DFT results

Crystal	Symmetry	System	Method	Remark	Result
NiAs-type NbS	#194	+1% strain applied along the [1-100] axis	DFT (LDA)	-	lowest zone-center optical phonon frequency (negative if imaginary) 155.9 cm^-1
Al4GaN5	#44	-	DFT-PBEsol	doubtful	effective mass of electrons 0.37 m0
CdHg3Se4	#221	-	mBEEF	-	D(E) averaged from about 0.4 eV below to about 0.4 eV above E_F 0.367 states/eV per atom
Ga2O6Sr3	#139	-	TASK	-	effective mass of electrons 0.44 m0